First-principles data

Within PET-OMat-S (machine-learned potential), Ba2Al7Sn (space group P-4m2) is found to have a shear modulus (Hill average) of 26.39 GPa, a Young's modulus (Hill average) of 67.04 GPa, an elastic constant C11 of 69.99 GPa, an elastic constant C12 of 36.09 GPa, an elastic constant C13 of 36.26 GPa and an elastic constant C33 of 81.31 GPa.

Within SevenNet-0+D3(BJ) (machine-learned potential), NaLiZnSe2 (space group P3m1) is found to have a lowest optical phonon at the zone centre (negative if imaginary) of 67.75 cm⁻¹.

Within PBEsol, BaPt2Si (space group Pmmn) is found to have a formation energy of -0.84 eV per atom.

Within LAK, Ru3Pd3Al5Ga (space group Cmm2) is found to have a density of states within about 0.4 eV of the Fermi level of 0.210 states/eV per atom.